Computed values

Within r²SCAN, ordered Mg0.5Zn0.5S (Pna21, no. 33) is found to have a rms displacement at 298 K (Mg, a) of 0.108 Å, a rms displacement at 298 K (Mg, b) of 0.107 Å, a rms displacement at 298 K (Mg, c) of 0.113 Å, a rms displacement at 298 K (Zn, a) of 0.107 Å, a rms displacement at 298 K (Zn, b) of 0.107 Å and a rms displacement at 298 K (Zn, c) of 0.109 Å. ZnEu2BaO5 (Pnma, no. 62) was studied in r²SCAN, where its rms displacement at 298 K (Zn, a) equals 0.080 Å, its rms displacement at 298 K (Zn, b) equals 0.079 Å, its rms displacement at 298 K (Zn, c) equals 0.068 Å, its rms displacement at 298 K (O, a) equals 0.091 Å, its rms displacement at 298 K (O, b) equals 0.098 Å and its rms displacement at 298 K (O, c) equals 0.096 Å. Within r2SCAN+U+rVV10, MnPbCaCl6 (P-31c, no. 163) is found to have a rms displacement at 298 K (Ca, c) of 0.161 Å, a rms displacement at 298 K (Ca, perpendicular to c) of 0.126 Å, a rms displacement at 298 K (Pb, c) of 0.126 Å, a rms displacement at 298 K (Pb, perpendicular to c) of 0.134 Å, a rms displacement at 298 K (Mn, c) of 0.153 Å and a rms displacement at 298 K (Mn, perpendicular to c) of 0.128 Å. Within r²SCAN, hexagonal dysprosium hydroxide is found to have a rms displacement at 298 K (Dy, c) of 0.065 Å, a rms displacement at 298 K (Dy, perpendicular to c) of 0.080 Å, a rms displacement at 298 K (O, c) of 0.097 Å, a rms displacement at 298 K (O, perpendicular to c) of 0.093 Å, a rms displacement at 298 K (H, c) of 0.237 Å and a rms displacement at 298 K (H, perpendicular to c) of 0.155 Å.